- zinc-blende GaP (space group F-43m), Ru on Ga's site, charge +1: PBEsol (remark: from a small supercell, whose images affect the defect strongly) Ru self-force constant (same in all directions) 19.2 eV/Å²